Computed values

orthorhombic ordered In0.5Ga1.5NAs in Cmm2, #35 was studied in r²SCAN, where its E_form equals -0.16 eV per atom.
Within r²SCAN, orthorhombic intermetallic Nb11W in Immm, #71 (-0.75% strain applied along the [010] axis) is found to have a mean density of states in a window of roughly ±0.4 eV centred on EF of 1.268 states/eV per atom, a strain energy per atom of 0.213 meV per atom and a σ (uniaxial, tension positive) of -0.426 GPa.